Au6In2Sn (C2/m), (010) facet, 8.0 Å film; r2SCAN+rVV10 (remark: doubtful: it includes the strain energy of another functional's geometry); surface formation energy: 0.58 J/m²
CaBi2O6 (P-31m); HSE06; ΔH_f: -1.29 eV per atom
RhMnSe4 (P2/m), 2D form, 2 layers; MS0; E_vac − E_F: 5.59 eV
half-Heusler TiNiGe (F-43m), (110) surface, 9.9 Å film; r2SCAN+rVV10; ionisation energy: 4.37 eV